First-principles data

diamond-cubic germanium [No. 227], substitutional Ga atom complexed with a substitutional N atom (GaGe–NGe), C_3v configuration in the 0 charge state, lattice constants fixed at measured values by HSE → average N–Ge bond length (3 bonds of the defect N, 64-site supercell, single k-point) 2.083 angstrom
diamond cubic Si [Fd-3m], In on Si's site next to interstitial Co, charge 0, spin 1, about C3v symmetry, nucleus: Si with 3 Si at 2.33 to 2.34 Å, 1 In at 2.59 Å and 1 Co at 2.80 Å, 2.8 Å from the atom with the most spin, mean of 3 alike by HSE → net unpaired spin inside the atomic Voronoi polyhedron 0.004 electrons, s-projected spin magnetization within the atom's PAW sphere 0.003 electrons, p-orbital spin population in the atom's PAW sphere -0.001 electrons, d-projected spin magnetization within the atom's PAW sphere 0.001 electrons
F⁻ attack on the Si-N bond of SiF₂-NH in the SiF₂NH(SiH₂NH) ring, a silicon nitride cluster model, in water, associative pathway, 3 additional explicit waters, etchant concentration 1 mol/L by ωB97M-V/SMD//B3LYP-D4 (remark: this method missed its lab check; no saddle was found, so a constrained structure stands in for it) → ΔE(TS3, Si–N cleavage) relative to isolated reactants -60.5 kJ/mol
hydroxylated m-HfO₂(1̄11) surface with 2.3 nm⁻² terminal and 2.3 nm⁻² bridging OH, reaction O-H* + NbCl5 → O-NbCl4* + HCl (first ligand exchange), slab area 1.31 nm² per cell by HSE06-D3(BJ)//r²SCAN+rVV10 (remark: not checked against measurements; includes a rearrangement of the surface; other bonds change too) → adsorption energy E_ads of the reactant (negative = exothermic) -3.33 eV